Calculated properties

reaction of surface-bound Mo(NH)F₅ with one hydrogen adatom that leaves Mo(NH)F₄ and HF adsorbed on the Mo/N-terminated (001) face of beta-phase Mo₂N | optB88-vdW//rev-vdW-DF2 (remark: this method puts whole depositions too far uphill) | reaction energy relative to isolated adsorbed species, without coadsorbate interactions: -0.69 eV
bare W(110) surface, reaction Si(nBu)(OH)3 → Si(nBu)(OH)2* + OH* (Si(nBu)(OH)3 = butyltrihydroxysilane), at a gas pressure of 10 Pa, in a 1.13 nm² simulation cell | transition-state theory on optB88-vdW//r²SCAN+rVV10 (remark: r2SCAN+rVV10 missed its lab check on sticking probabilities; the adsorbed molecule has a nearly broken bond; the product can fall back, so it assumes a further step that takes 1 s) | log10 of the net rate per site in s⁻¹ at 150 °C, ignoring competing reactions: 4.3 | log10 of the net rate per site in s⁻¹ at 250 °C, ignoring competing reactions: 4.3 | log10 of the net rate per site in s⁻¹ at 350 °C, ignoring competing reactions: 2.5 | log10 of the net rate per site in s⁻¹ at 450 °C, ignoring competing reactions: 0.0
amorphous ternary oxide containing indium and zinc in a mole ratio of 5 to 1, In atom (bonded to 6 O; 2.89 Å from the defect) at interstitial H (charge +1; as a hydroxyl; nearest metals In at 2.6 Å, In at 2.7 Å, In at 2.9 Å, In at 3.0 Å and In at 3.2 Å) | LAK on r²SCAN geometries (remark: such values missed their lab check, which had only other elements; a learned potential made the glass; the sign means little, as η is near 1) | ¹¹⁵In quadrupole coupling C_Q (eQV_zz/h): 181 MHz
wurtzite AlN doped with 8.33% Lu on the cation sites, (0001) monodomain film, in-plane biaxial strain +2%, a single quasi-random Al₄₄Lu₄N₄₈ configuration | r²SCAN+rVV10 (remark: this method missed its lab check) | d33,f along the film normal: 7.67 pm/V
Cu₂O(100) with 5.6 bridging OH/nm² (model of native copper oxide), reaction Hf(NMe2)4 → Hf(NMe2)3* + NMe2* (Hf(NMe2)4 = tetrakis(dimethylamido)hafnium) at a full inhibitor layer of 3-hexyne (bound by hexyne + H* → C6H11*; 2.8 per nm²), less one molecule per cell,, 1.43 nm² surface unit cell | HSE06-D3(BJ)//r²SCAN+rVV10 (remark: not checked against measurements; a product has no bond to the surface, and might desorb) | energy of the adsorbed products relative to the separated reactants: -0.62 eV
amorphous-phase InGaZnO₄, O atom (bonded to 1 In, 1 Ga and 1 Zn; 2.70 Å from the defect) at an O vacancy holding one H (charge +1; as H on metal; the missing O was bonded to 1 In, 2 Ga and 1 Zn; nearest metals Ga at 1.8 Å, Zn at 2.1 Å, In at 2.3 Å, Ga at 2.3 Å and Ga at 3.4 Å) | r2SCAN (remark: not checked against measurements; a learned potential made the glass; without the cell's charged background, about 0.2 eV higher per unit of positive charge; with the core hole its sign may differ) | O 1s XPS binding energy shift (initial-state approximation) referenced to the mean of all O sites in the defect-free film: -0.26 eV | initial-state O 1s core-level shift (CLS) from the same atom's binding energy in the pristine structure: -0.12 eV
isolated neutral Li–Co diatomic system, energetically lowest electronic state obtained | scalar-relativistic r²SCAN | HOMO level at 1.3 Å separation: -4.72 eV | HOMO level at 1.4 Å separation: -4.59 eV | HOMO level at 1.5 Å separation: -4.52 eV | HOMO level at 1.6 Å separation: -4.24 eV | HOMO level at 1.8 Å separation: -3.68 eV | HOMO level at 2 Å separation: -3.29 eV
bare Ru(0001) surface, tetrakis(dimethylamido)hafnium adsorbed on a full inhibitor layer of butylphosphonic acid (bound by BuPO3H2 → PC4H10O3* + ½ H2; 5.7 per nm²), 1.57 nm² surface unit cell | transition-state theory on r²SCAN+rVV10 (remark: not checked against measurements; the reference layer relaxed to a lower form; with estimated vibrations) | Arrhenius activation energy for molecular desorption (250 °C): 0.67 eV | log10 of the frequency factor for molecular desorption in s⁻¹ at 250 °C: 19.1 | common logarithm of k_des in s⁻¹ for the molecularly adsorbed species leaving intact at 150 °C: 11.1 | common logarithm of k_des in s⁻¹ for the molecularly adsorbed species leaving intact at 250 °C: 12.7
zinc-blende boron nitride, As_N defect, neutral charge state, defect density 1×10²⁰ cm⁻³ | HSE06 (partly with r²SCAN force constants) + T-matrix and Boltzmann transport (remark: the same calculation in r2SCAN missed its lab check) | average phonon-defect scattering rate at 3 THz due to the mass difference only: 0.61 ns⁻¹ | average phonon-defect scattering rate at 4 THz due to the mass difference only: 2.4 ns⁻¹ | average phonon-defect scattering rate at 6 THz due to the mass difference only: 24 ns⁻¹ | average phonon-defect scattering rate at 8 THz due to the mass difference only: 260 ns⁻¹ | average phonon-defect scattering rate at 12 THz due to the mass difference only: 150 ns⁻¹ | average phonon-defect scattering rate at 16 THz due to the mass difference only: 72 ns⁻¹
ordered Si₀.₅Ge₀.₅ [F4̄3m], struck Si lattice atom, primary knock-on atom with 4 bonds to Ge, given 20.6 eV of kinetic energy along [-1 -0.72 0.65], 11° from head-on with a bonded neighbor, aimed 0.5 Å wide of the Ge atom 2.4 Å ahead, one 144-atom simulation at 0 K | r²SCAN molecular dynamics | ΔE_pot at 413.69 fs (relative to the pristine crystal): 12.42 eV | ΔE_pot at 621.56 fs (relative to the pristine crystal): 12.30 eV
wurtzite Al₀.₇₅Sc₀.₂₅N doped with 16.7% La on the cation sites, (0001) film, -2% biaxial strain, one Al₂₈Sc₁₂La₈N₄₈ SQS | PBEsol (remark: not checked against measurements) | lattice constant a: 3.300 angstrom | lattice constant c: 5.297 angstrom
breakdown of Mo(C₂H₅)F₃ already adsorbed on molybdenum (110) into MoF₃* and C₂H₅* | RPBE//rev-vdW-DF2 | E_a from the adsorbed reactant: 0.46 eV
the gas-phase dissociative electron attachment e⁻ + ZrCl3(NH2) → ZrCl2(NH2) + Cl⁻ | ωB97M-V//ωB97X-D3(BJ) (remark: not checked against measurements) | thermochemical threshold at 0 K: 1.36 eV
4H-silicon carbide, Co_Si defect, 4H phase, 1×10²⁰ cm⁻³ defects on Si h sites, charge state +1, without free-carrier scattering, orientationally averaged | HSE06 (partly with r²SCAN force constants) + T-matrix and Boltzmann transport (remark: the same calculation in r2SCAN missed its lab check on dopants that give free carriers; the defect's scattering is probably a little low; from a small supercell, whose images affect the defect strongly) | k_L (T = 300 K, boundary scattering length 20 nm): 25.8 W/(m·K) | k_L (T = 300 K, boundary scattering length 100 nm): 56.9 W/(m·K) | k_L (T = 300 K, boundary scattering length 1000 nm): 116 W/(m·K)
a 3-atom Ir cluster on β-Si3N4(10-10) with 4.5 NH2 and 4.5 NH per nm², lowest heaped or upright form | r²SCAN+rVV10 (remark: may include a change of the surface itself) | minimum Ir-Ir interatomic distance in the cluster: 2.30 angstrom | shortest distance to a surface N atom: 2.15 angstrom | Bader net charge on the supported cluster (positive = electron-deficient): -0.27 e | net Hirshfeld spin moment of the cluster: 2.9 μ_B | E_adh (vs. isolated cluster at its as-adsorbed geometry, positive if bound): 4.52 eV
H atom transfer from adsorbed CH₂CCHC to the Al-terminated θ-CuAl₂(001) surface, leaving CHCCHC* | optB88-vdW//rev-vdW-DF2 (remark: the same calculation in rev-vdW-DF2 missed its lab check; the surface itself rearranges) | E_a from the adsorbed reactant: 1.28 eV
6-atom Ir nanocluster on the CH₃-capped Si(111) surface, one CH₃ per top Si atom, adsorption only, no surface reaction | rev-vdW-DF2 (remark: the same calculation in r2SCAN+rVV10 missed its lab check; may include a change of the surface itself; a larger cell may hold a lower, longer shape; rests on an intact structure that is metastable against reacting with the surface; the flat form isn't level) | energy of the heaped or upright form less the flat-lying form: -0.71 eV
CNH₂(a) → NH₂(a) + C(a), CoAl(110), Al/Co termination | rev-vdW-DF2 (remark: this method missed its lab check) | E_a from the adsorbed reactant: 1.55 eV
reaction of adsorbed Rh(CH₂CHCH₂)₃ with adsorbed O to give adsorbed Rh(CH₂CHCH₂)₂(CH₂CHCH) and adsorbed OH on Rh(111) pre-covered with 5.1 O atoms per nm², 1.57 nm² surface supercell | harmonic transition-state theory on optB88-vdW//rev-vdW-DF2 (remark: the same calculation in rev-vdW-DF2 missed its lab check on clean surfaces' barriers; may be too fast, as any rise to the separated fragments isn't counted) | base-10 logarithm of the per-site forward rate constant in s⁻¹ at 200 °C and unit coverages: 6.6 | base-10 logarithm of the per-site forward rate constant in s⁻¹ at 300 °C and unit coverages: 7.7 | base-10 logarithm of the per-site forward rate constant in s⁻¹ at 400 °C and unit coverages: 8.4
ion-pair production in the gas phase (e + SiHFBr₂ → SiHBr₂⁺ + F⁻ + e) | ωB97M-V//ωB97X-D3(BJ) (remark: not checked against measurements) | thermochemical threshold at 0 K: 10.74 eV
rutile TiO₂ supercell (8 formula units) with 1 La substituting for Ti and 1 Cl for O, single-domain Imm2 phase, lowest-energy configuration sampled, clamped at its stress-free lattice, 0 K, parent rutile axes ordered a ≤ b | r²SCAN+rVV10 with PBEsol's Born charges and ε∞ (remark: this method missed its lab check; the cell is polar, so this may be a frozen ferroelectric's response; undoped rutile TiO2 comes out much too soft) | relative permittivity ε_r in the b direction from the D–E chord between ±1 MV/cm: 50.1 | induced polarisation along the b axis at 1 MV/cm, in the stiffer sense: 4.35 μC cm⁻² | energy storage density at 1 MV/cm along b, in the stiffer direction: 2.14 J/cm³ | induced polarization ΔP at E = 1 MV/cm in the more polarizable sense of b: 4.35 μC cm⁻² | stored energy density at 1 MV/cm along the b axis for the softer field polarity: 2.15 J/cm³
the gas-phase reaction Ti(OtBu)4 + HF → TiF(OtBu)3 + tBuOH | ωB97M-V//PBE0-D3(BJ) (remark: not checked against measurements) | reaction enthalpy at 298 K: -41.1 kJ/mol | Gibbs energy change on reaction at 298 K and 1 bar: -50 kJ/mol | Gibbs energy change on reaction at 500 K and 1 bar: -59 kJ/mol | Gibbs energy change on reaction at 700 K and 1 bar: -68 kJ/mol
amorphous mixed oxide of indium, gallium and zinc in the atomic proportions 4:2:3, O atom (bonded to 1 In and 2 Zn at 1.89 to 2.02 Å), sample 1, generated by quenching, no defect introduced | HSE06 on r²SCAN geometries (remark: such values missed their lab check; a learned potential made the glass) | ¹⁷O quadrupolar coupling constant C_Q: 4.94 MHz
gas-phase dissociative ionization e⁻ + SiF3(OSiMe3) → SiF3⁺ + OSiMe3 + 2 e⁻ | r²SCAN-D4//ωB97X-D3(BJ) (remark: not checked against measurements) | thermochemical threshold at 0 K: 15.21 eV
one Ni atom on free-standing pristine monolayer 1H-WSe2, at 6% biaxial tension, where it lands | r²SCAN+rVV10 | Bader charge of Ni: -0.06 e | Hirshfeld magnetic moment of Ni: 0.00 μ_B | net spin magnetization: 0 μ_B | shortest nickel–selenium distance: 2.34 angstrom | shortest nickel–tungsten distance: 2.36 angstrom
gas-phase dissociative ionization e⁻ + Si(vinyl)4 → Si(vinyl)3 + C2H3⁺ + 2 e⁻ | ωB97M-V//ωB97X-D3(BJ) (remark: not checked against measurements) | thermochemical threshold at 0 K: 12.61 eV
gas-phase reaction B(iPr)Cl2 → BHCl2 + propene | ωB97M(2)//PBE0-D3(BJ) (remark: the same calculation in ωB97M-V missed its lab check) | Δ‡H at 298 K (one step): 174.8 kJ/mol
fluorine-passivated Ge(100)-2×1 surface with one fluorine atom on each dimer atom, etch step F2(g) → F (on a further Ge and a further Ge) + F (on the site's neighbour Ge), with the surface's Ge-Ge parted (the first reaction of F2 near the Ge-Ge dimer bond of (*Ge)2(*GeF)GeF), 1.28 nm² supercell | r²SCAN+rVV10 (remark: this method missed its lab check on barriers; another bond may react more easily; no saddle was found; the barrier from the intact adsorbed state is unknown) | forward barrier from the starting geometry of the path: 0.00 eV
freestanding polar orthorhombic (Pmn2_1) HfO₂ (010) slab with 8 cation layers, hkl relative to a 3.4 Å × 5.1 Å × 3.8 Å cell, unpassivated | PBEsol on r²SCAN+rVV10 geometries (remark: not checked against measurements) | E(parent bulk) − E(monoclinic P21/c bulk): 115.1 meV per cation
bare Pt(111) surface, one impact of a neutral 6.8 eV Xe atom, incidence angle 30° from the surface normal, impact parameters 1.53 and 1.72 Å to two top-layer Pt atoms, slab at 0 K, at peak force on the projectile | r2SCAN (remark: not checked against measurements; one trajectory, not a mean) | P.E. w.r.t. the resting slab and a non-interacting projectile: 2.96 eV
V_O–2H complex near the interface of a-Al₂O₃ on a-InGaZn₄O₇, d_int = 0.2 Å (in a-Al₂O₃, from interface #1) | TASK (remark: one site in one model; one charge is only metastable; the same calculation in HSE06 missed its lab check) | E_t − E_v (+1/0), a-InGaZn₄O₇: -0.06 eV
splitting of TeO(g) into atomic tellurium and atomic oxygen | r²SCAN-D4//ωB97X-D3(BJ) (remark: not checked against measurements) | bond dissociation energy at 0 K: 3.97 eV